Computed values

[vdW-DF3-opt2] Mg2Zn2SeTe3 [Cm]: electron effective mass m* = 0.14 m_e
[HSE06] Sr4Mg4Si3Ge [Pm]: electron effective mass m* = 0.39 m_e
[rVV10] InGa2Te2Se [Cm]: electron effective mass m* = 0.13 m_e
[GGA-PBEsol] MgLa2HfO6 [R-3] (remark: doubtful: two programs disagree under PBEsol): electron effective mass m* = 2.40 m_e
[TM] AuAlS2 [I-42d]: electron effective mass m* = 0.19 m_e
[SCAN+rVV10] Mg2PbSnS4 [Pmm2]: electron effective mass m* = 0.28 m_e
[r²SCAN] Sr3AsFBr2 [P4/mmm]: electron effective mass m* = 0.41 m_e
[GGA-PBEsol] Mg2AuGaSe4 [I-42m]: electron effective mass m* = 0.10 m_e
[GGA-PBEsol] Sr4PbTe5 [I4/mmm]: electron effective mass m* = 0.17 m_e
[GGA-PBEsol] Ba2HfS2Se2 [I4/mmm] (remark: doubtful): electron effective mass m* = 0.24 m_e
[GGA-PBEsol] GaAl2B2N5 [Imm2]: electron effective mass m* = 0.42 m_e
[r²SCAN] MgHg2S3 [Cmc21]: electron effective mass m* = 0.15 m_e
[r²SCAN] Rb2MgCdF6 [Fm-3m]: electron effective mass m* = 0.55 m_e
[HISS] Cd3Mg2Se2Te3 [R3m]: electron effective mass m* = 0.16 m_e
[BLYP] ScInN2 [I41/amd]: electron effective mass m* = 0.20 m_e
[HSE06] Ag3VS3Se [R3m] (remark: doubtful): electron effective mass m* = 4.11 m_e
[TASK] AgRhSe2 [R3m]: electron effective mass m* = 0.23 m_e
[r²SCAN] Mg3Hf2ZrO9 [Cmmm]: electron effective mass m* = 0.35 m_e
[GGA-PBEsol] Mg2ZnCdO4 [I-4]: electron effective mass m* = 0.24 m_e
[HSE06] AgGaPH [P3m1]: electron effective mass m* = 0.32 m_e
[GGA-PBEsol] LiIn2BiI6 [R3] (remark: doubtful): electron effective mass m* = 0.68 m_e
[MS2] K3SbSe3 [R3m] (remark: doubtful): electron effective mass m* = 0.67 m_e
[revTPSS] CdAl2Te4 [P-42m]: electron effective mass m* = 0.20 m_e
[r²SCAN] Sb2SiO5 [Cmc21] (remark: doubtful: it relaxed to a cell whose proportions differ from the given one's by over 8%): electron effective mass m* = 0.49 m_e